Computed values

MS2 gives AuSbTe2 (P3m1) (remark: doubtful: it includes the strain energy of another functional's geometry) an E_form of 0.15 eV atom⁻¹.